Calculated properties

compound & case & method & R(Al-C) in the transition-state geometry, bond broken [Å] & lower-bound estimate of the transition structure's imaginary frequency [cm-1] \\
\hline
bare Re(0001) & reaction AlMe3 → AlMe2* + Me* (dissociative adsorption), 1.05 nm² cell & r2SCAN+rVV10 & 2.30 & 95 \\